Computed values

SiH2I2 adsorbed on Si-terminated tetragonal MoSi2(112) precovered with 9.7 CO per nm², 1.24 nm² cell / rev-vdW-DF2 (remark: the surface itself rearranges; the layer rearranges into a lower form than its reference; an adsorbed state may be short-lived; the layer has a lower arrangement that the search missed; may include a further rebuilding of the surface) / d(I_ads–Si_surf), shortest: 2.89 Å / longest I–Si bond in the adsorbed species: 2.52 Å / intra-adsorbate Si–H bond length: 1.48 Å